Computed values

Calculations on Pb1 Se4 Zn3 (Pm-3m) with r2SCAN meta-GGA (remark: doubtful: the cell and its end members may not have kept one structure) yield an energy of mixing ΔE_mix (reference states: PbSe and ZnSe, both in space group Fm-3m) of 144.0 meV atom⁻¹.